At the LAK on r²SCAN geometries level, an O atom (bonded to 3 In and 1 Ga at 2.08 to 2.17 Å) in a-InGaZnO4 at a low density of 5.24 g/cm³ (undefected host, quenched structure no. 7) (remark: such values missed their lab check; a learned potential made the glass) shows a C_Q(¹⁷O) of -2.47 MHz.
According to PBE0-D3(BJ), the gas-phase reaction CH3CH(CH3)NCHCH3 → CH3CHNCHCH3 + CH3 (remark: not checked against measurements) has a reaction enthalpy at 298 K of 300.4 kJ mol⁻¹ and a ΔrS(298 K, 1 bar) of 172 J/(mol K).
At the DFT-PBEsol level, hexagonal TlMg2 (space group P-62m) (r²SCAN geometry) shows a ballistic-limit conductance per cross-sectional area, current crossing the (0001) plane of 0.563 ×10¹⁵ S/m², a ballistic-limit conductance per cross-sectional area, current crossing the (10-10) plane of 0.457 ×10¹⁵ S/m², a ballistic-limit conductance per cross-sectional area, current crossing the (11-20) plane of 0.449 ×10¹⁵ S/m² and a ballistic-limit conductance per cross-sectional area, current crossing the (10-11) plane of 0.576 ×10¹⁵ S/m².
At the LAK on r²SCAN geometries level, an In atom (bonded to 5 O; 2.69 Å from the defect) at interstitial H (charge +1; as a hydroxyl; nearest metals Zn at 2.4 Å, Ga at 2.5 Å, In at 2.7 Å, Zn at 2.8 Å and Ga at 3.1 Å) in amorphous InGaZnO_x (In/Ga/Zn molar ratio 2/1/1) (remark: such values missed their lab check, which had only other elements; a learned potential made the glass) shows a C_Q(¹¹⁵In) of -471 MHz.
At the DFT-r2SCAN level, AlN, layered hexagonal, buckling suppressed by constraint, cation-site dopants Ca (8.33%) and Hf (8.33%) (zero pressure, one Al40Ca4Hf4N48 SQS) (remark: not checked against measurements) shows a total energy difference with respect to the wurtzite phase of 200.9 meV per formula unit.
At the ωB97X-D3(BJ) level, the gas-phase abstraction SiHCl3 + SiH3 → SiHCl2 + SiH3Cl shows a distance between the newly bonded Si and Cl atoms in the second product of 2.05 Å, a BO_Mayer(Si–Cl) of the new bond in product 2 of 1.13 and a q_Hirshfeld(Si) in product 2 of 0.34 e.
At the PBE0-D3(BJ)//ωB97X-D3(BJ) level, an intermediate of the gas-phase ligand exchange Nb((CH3)3CN)(N(CH3)2)3 + BH3 → NbH((CH3)3CN)(N(CH3)2)2 + BH2N(CH3)2 (singlet spin state, old bonds retained alongside the new) (remark: not checked against measurements) shows a H_rel (298 K, separated reactants as zero) of -204.5 kJ mol⁻¹.
According to RPBE on rescaled r²SCAN geometries, an unsupported nanowire of diameter 0.82 nm with its axis along [110], made of tetragonal WSi2 (tungsten silicide) (space group I4/mmm) (18-atom W6Si12 repeat unit) (remark: this method missed its lab check on elements' work functions; partly reconstructed from the ideal cut) has a Φ of 4.53 eV.
According to LDA + Kubo-Greenwood on PBEsol geometries, B randomly substituted for Si in tetragonal MoSi2 (moly disilicide) (space group I4/mmm) (c = 5.8/100 per lattice site, or 9% relative to Si sites only, static ions, directional average) (remark: not checked against measurements; over 15% unsure, as the sampled cells differ; the extrapolation to zero broadening is over 20% unsure; the host has few or slow carriers, so it may be off severalfold) has a ρ_res of 40.6 μΩ-cm and a residual resistivity per unit defect concentration of 7.0 μΩ cm per % of sites.
According to scalar-relativistic r²SCAN, a single gas-phase pair of neutral Mn atoms (lowest-lying state found, unrestricted orbitals) has an expectation value of S² at a separation of 1.1 Å of 2.01, an expectation value of S² at a separation of 1.2 Å of 2.01, an expectation value of S² at a separation of 1.3 Å of 2.01, an expectation value of S² at a separation of 1.4 Å of 2.01, an expectation value of S² at a separation of 1.5 Å of 2.01 and an expectation value of S² at a separation of 1.6 Å of 1.34.
At the r²SCAN+rVV10 + harmonic transition-state theory on rescaled rev-vdW-DF2 geometries and vibrations level, outward hopping of atomic H at the Rh(111) facet (the most weakly bound atom of an adsorbed layer of 14.2 H atoms/nm² (8 per cell), with the others left on the surface, from its most stable site 2.15 to 4.3 Å deep to that up to 2.15 Å deep, no tunneling) (remark: not checked against measurements; the slab may have a lower magnetic state) shows a rate constant at 200 °C expressed as log₁₀(k/s⁻¹) of 7.4, a rate constant at 300 °C expressed as log₁₀(k/s⁻¹) of 8.4 and a rate constant at 400 °C expressed as log₁₀(k/s⁻¹) of 9.0.
According to r²SCAN+rVV10, HCl/chlorinated rutile-TiO2(110) (Cl_t 2.6 nm⁻², Cl_br 2.6 nm⁻²) (adsorbed without dissociation, 0.87/nm²) has a net charge of the adsorbed species by Bader partitioning of -0.03 e and an adsorbate-induced shift of the vacuum level of -0.04 eV.